- B diffusion along the Σ5 (310)[001] symmetric tilt grain boundary in fcc Rh: RPBE (remark: the same calculation in r2SCAN missed its lab check) segregation energy relative to the most stable site in bulk Rh (negative = favourable) -0.92 eV
- B diffusion along the coincidence interface of Rh(111) with bcc Ta(110), near-coincidence match 6:5, rotated through 19.5°, Ta layer strained in plane by -0.4% and -2.4%: DFT-PBEsol (remark: the same calculation in r2SCAN missed its lab check; an idealized interface) segregation energy relative to the most stable site in bulk Rh (negative = favourable) -0.28 eV